Simulation summary

ZnSO4 (I-4) by hybrid DFT (HSE06) -> calculated least direct gap 7.23 eV
RbGe (P-43n) by hybrid DFT (HSE06) -> calculated least direct gap 1.59 eV